Computed values

Within HSE06, a complex of substitutional In and substitutional S in diamond-cubic Ge (at the measured lattice, charge 0, spin 1/2, about C3v symmetry, nucleus: Ge with 4 Ge at 2.45 to 2.46 Å, 2.45 Å from the atom with the most spin, mean of 6 alike) (remark: the cell is far too small for this state; sensitive to the k-mesh) is found to have a net spin on the atom (in its Voronoi cell) of 0.016 electrons, a net s spin on the atom (in its PAW sphere) of 0.002 electrons, a net p spin on the atom (in its PAW sphere) of 0.002 electrons and a net d spin on the atom (in its PAW sphere) of 0.002 electrons.

a C dangling bond (backed by three C, a C on a Si site of the top layer) with Al in place of the C near the interface of SiO2 on the polar faces of 4H-SiC (model 4) (in the 4H-SiC, 1.1 Å away from interface 1 with SiO₂, Si face (0001)) was studied in HISS (remark: one site in one model; shallow levels aren't counted), where its stable charge across the gap of 4H-SiC equals 0.00 e.

O interstitial in amorphous Ga-Zn-O (Ga:Zn = 2:1) (at a site where it rests at charge 0 as a peroxide ion, with O bonded to Ga at 1.90 Å, and O bonded to Zn at 2.05 Å, Zn at 2.08 Å, Ga at 2.19 Å) was studied in DD-PBE0 (remark: a learned potential made the glass; not checked against measurements, and a related check on crystals missed; one site in one model; includes a lasting rearrangement of the glass), where its transition level below conduction band (0/-2) equals 1.85 eV and its transition level above valence band (0/-2) equals 2.66 eV.

Within HSE06-D3(BJ)//r2SCAN+rVV10 with a ωB97M-V cluster correction, the etch step (*Ge)2(*GeH)Si(OH) + HF(g) → (*Ge)(*GeH)SiF(OH) + *GeH (HF breaking the Si-Ge back bond) on (100)-oriented Si₀.₅Ge₀.₅ with every surface dimer passivated as Si–OH and Ge–H, on alternate sides of the dimer row (cleavage of the 2.38 Å bond of the Si initially coordinated by O at 1.66 Å and Ge at 2.38, 2.39 and 2.46 Å, cell area 1.22 nm²) (remark: r2SCAN+rVV10 missed its lab check on barriers; one random arrangement of the alloy) is found to have an activation barrier (from the adsorbed state) of 1.97 eV, a transition-state energy (relative to the separated reactants) of 1.31 eV and a reverse barrier of 2.00 eV.

the gas-phase adduct of WO(CH₃O)₃Cl with CH₃OH preceding protonolysis to WO(CH₃O)₄ and HCl (spin multiplicity 1) was studied in ωB97X-D3(BJ), where its H-Cl distance (bond that the reaction forms) equals 2.49 Å and its H-Cl Mayer bond order (bond that the reaction forms) equals 0.03.

cubic BN (F-43m) with Zn at 3.12% of the B positions and a dopant density of 2.7 × 10²¹ /cm³ (neutral dopants in a periodic supercell, undoped r2SCAN lattice parameters, without SOC) was studied in LAK on r2SCAN geometries (remark: not checked against measurements; its carriers are neither clearly free nor bound; the valence band edge is ill-defined), where its shift on doping of the lowest level into which the valence band edge splits (minority spin) equals -0.585 eV, its spectral weight of the lowest level into which the valence band edge splits (minority spin) equals 43 %, its shift on doping of the second-lowest level into which the valence band edge splits (minority spin) equals 0.559 eV and its spectral weight of the second-lowest level into which the valence band edge splits (minority spin) equals 52 %.

Within r2SCAN+rVV10, a zero-bias junction of w-AlN(0001) with O-terminated IrO₂(101) on both sides (8 cation planes thick, rutile IrO2 strained to fit the film, single domain, polarized from bottom to top, with one N vacancy in the outermost layer at the top interface, one per 50 Å², neutral cell, planes counted from the interface that the polarization points away from) (remark: not checked against measurements; an electrode reconstructed) is found to have a defect-induced band shift relative to the Fermi level in cation plane 1 of 0.01 eV, a defect-induced band shift relative to the Fermi level in cation plane 2 of 0.03 eV, a defect-induced band shift relative to the Fermi level in cation plane 3 of 0.04 eV, a defect-induced band shift relative to the Fermi level in cation plane 4 of 0.05 eV, a defect-induced band shift relative to the Fermi level in cation plane 5 of 0.05 eV and a defect-induced band shift relative to the Fermi level in cation plane 6 of 0.06 eV.

Within ωB97M-V/SMD//B3LYP-D4, the aqueous reaction H2O2 + Hf(OH)3(NH2) → NH3 + Hf(OH)3(OOH) (undissociated molecules at 1 mol/L in pure water, no explicit solvent) (remark: checked against only a few measurements) is found to have a Gibbs energy of reaction at 25 °C of -72.8 kJ/mol and an electronic energy of reaction of -81.6 kJ/mol.

Within LDA, SrTiO₃ (perovskite, 8 f.u. cell, 4 Bi in place of Sr, 4 Sc in place of Ti) (stress-free SQS, single configuration, sp. gr. Cc, pseudocubic c ≥ b ≥ a) (remark: not checked against measurements) is found to have a lattice constant a of 3.926 Å, a lattice constant b of 3.949 Å, a lattice constant c of 3.949 Å, a volume per formula unit of 61.22 Å³, a mean bond angle at the anions that join octahedra of 156.7 degrees and a largest deviation of a cell angle from 90° of 0.2 degrees.

the reaction Si2Cl6* → SiCl2SiCl3* + Cl* on Si-terminated TaSi2(10-12) precovered with 11.8 Si per nm² (1.53 nm² cell) was studied in RPBE//rev-vdW-DF2, where its energy of the transition state relative to the gas-phase reactant equals 1.57 eV and its energy of the transition state less that on the clean surface, both relative to the gas equals 0.42 eV.

A complex of substitutional O on the N site and a Ga monovacancy in hexagonal GaN (net magnetization 1 μB (q = -1), 0 μB (q = -2)) was studied in HISS (remark: this method missed its lab check), where its transition level above valence band (-1/-2) equals 2.28 eV and its transition level below conduction band (-1/-2) equals 1.78 eV.

Within transition-state theory on HSE06-D3(BJ)//r2SCAN+rVV10, the reaction O-H* + Ti(C5Me5)(OMe)3 → O-Ti(OMe)3* + C5Me5H (first ligand exchange) on α-cristobalite SiO2(101) with 4.9 single silanols per nm² (1.63 nm² cell) (remark: r2SCAN+rVV10 missed its lab check on barriers) is found to have a log10 of the rate constant of crossing the barrier in s⁻¹ (from the adsorbed state, 100 °C) of -4.8, a log10 of the rate constant of crossing the barrier in s⁻¹ (from the adsorbed state, 200 °C) of -1.1, a log10 of the rate constant of crossing the barrier in s⁻¹ (from the adsorbed state, 300 °C) of 1.3 and a log10 of the rate constant of crossing the barrier in s⁻¹ (from the adsorbed state, 400 °C) of 3.0.